Calculated properties

monoclinic AlCl4 (C2/m, no. 12) by r2SCAN+rVV10 => density of states effective mass of holes 16 m₀, Nv at room temperature 1.6e+21 cm⁻³, valence-band separation Ev1 − Ev2 0.00 eV
AlHI (P-1) by r2SCAN+rVV10 => density of states effective mass of holes 0.98 m₀, Nv at room temperature 2.5e+19 cm⁻³, valence-band separation Ev1 − Ev2 1.03 eV
orthorhombic LiI·H2O (Pmma, no. 51) by r2SCAN+rVV10 => density of states effective mass of holes 2.5 m₀, Nv at room temperature 1e+20 cm⁻³, valence-band separation Ev1 − Ev2 0.00 eV
Au2GeTe2 (P21/c) by r2SCAN+rVV10 => density of states effective mass of holes 1.5 m₀, Nv at room temperature 4.7e+19 cm⁻³, valence-band separation Ev1 − Ev2 0.00 eV
monoclinic CdBrF (P21/m, no. 11) by r2SCAN+rVV10 => density of states effective mass of holes 3.1 m₀, Nv at room temperature 1.4e+20 cm⁻³, valence-band separation Ev1 − Ev2 0.15 eV
orthorhombic SnSO4 (Pnma, no. 62) by r2SCAN+rVV10 => density of states effective mass of holes 3.1 m₀, Nv at room temperature 1.4e+20 cm⁻³, valence-band separation Ev1 − Ev2 0.00 eV
SmPaSe4 (C2/m) by r2SCAN+rVV10 => density of states effective mass of holes 0.70 m₀, Nv at room temperature 1.5e+19 cm⁻³, valence-band separation Ev1 − Ev2 0.69 eV
monoclinic CeIBr3 (C2/m, no. 12) by r2SCAN+rVV10 => density of states effective mass of holes 13 m₀, Nv at room temperature 1.1e+21 cm⁻³, valence-band separation Ev1 − Ev2 0.00 eV
monoclinic LiZnBr3 (P21/m, no. 11) by r2SCAN+rVV10 => density of states effective mass of holes 4.2 m₀, Nv at room temperature 2.1e+20 cm⁻³, valence-band separation Ev1 − Ev2 0.01 eV
RuHBr4 (C2/c) by r2SCAN+rVV10 => density of states effective mass of holes 9.9 m₀, Nv at room temperature 7.8e+20 cm⁻³, splitting between the top valence band and the next same-spin band 0.00 eV
monoclinic Y(SH)2I (P21/m, no. 11) by r2SCAN+rVV10 => density of states effective mass of holes 2.6 m₀, Nv at room temperature 1e+20 cm⁻³, valence-band separation Ev1 − Ev2 0.00 eV
monoclinic FeVCl6 (C2/c, no. 15) by r2SCAN+U+rVV10 => density of states effective mass of holes 17 m₀, Nv at room temperature 1.8e+21 cm⁻³, splitting between the top valence band and the next same-spin band 0.03 eV
MgCo5MnO12 (P1) by r2SCAN+U+rVV10 => density of states effective mass of holes 7.8 m₀, Nv at room temperature 5.4e+20 cm⁻³, splitting between the top valence band and the next same-spin band 0.01 eV
orthorhombic CdC10N2H8I2 (Cmmm, no. 65) by r2SCAN+rVV10 => density of states effective mass of holes 2.4 m₀, Nv at room temperature 9.6e+19 cm⁻³, valence-band separation Ev1 − Ev2 0.51 eV
orthorhombic AgTeF5 (Pnma, no. 62) by r2SCAN+rVV10 => density of states effective mass of holes 19 m₀, Nv at room temperature 2.1e+21 cm⁻³, valence-band separation Ev1 − Ev2 0.00 eV
triclinic C4H6Ag2F6O7S2 (P-1, no. 2) by r2SCAN+rVV10 => density of states effective mass of holes 10 m₀, Nv at room temperature 8.3e+20 cm⁻³, valence-band separation Ev1 − Ev2 0.05 eV
SbAsTe3 (Pnma) by r2SCAN+rVV10 => density of states effective mass of holes 0.35 m₀, Nv at room temperature 5.3e+18 cm⁻³, valence-band separation Ev1 − Ev2 0.29 eV
orthorhombic InAlSe3 (Cmc21, no. 36) by r2SCAN+rVV10 => density of states effective mass of holes 3.3 m₀, Nv at room temperature 1.5e+20 cm⁻³, valence-band separation Ev1 − Ev2 0.03 eV
NiBrCl (Pmn21) by r2SCAN+U+rVV10 => density of states effective mass of holes 4.3 m₀, Nv at room temperature 2.2e+20 cm⁻³, splitting between the top valence band and the next same-spin band 0.04 eV
monoclinic Cs2H4TeO6 (C2/c, no. 15) by r2SCAN+rVV10 => density of states effective mass of holes 22 m₀, Nv at room temperature 2.6e+21 cm⁻³, valence-band separation Ev1 − Ev2 0.00 eV
monoclinic ordered Sn0.25Ge0.75S (Pm, no. 6) by r2SCAN+rVV10 => density of states effective mass of holes 1.7 m₀, Nv at room temperature 5.5e+19 cm⁻³, valence-band separation Ev1 − Ev2 0.17 eV
triclinic C2H10N2Nd2O16S4 (P-1, no. 2) by r2SCAN+rVV10 => density of states effective mass of holes 13 m₀, Nv at room temperature 1.1e+21 cm⁻³, valence-band separation Ev1 − Ev2 0.00 eV
triclinic PtS4F (P-1, no. 2) by r2SCAN+rVV10 => density of states effective mass of holes 1.4 m₀, Nv at room temperature 4.1e+19 cm⁻³, valence-band separation Ev1 − Ev2 0.18 eV
PtSeO3 (C2/m) by r2SCAN+rVV10 => density of states effective mass of holes 3.3 m₀, Nv at room temperature 1.5e+20 cm⁻³, valence-band separation Ev1 − Ev2 0.26 eV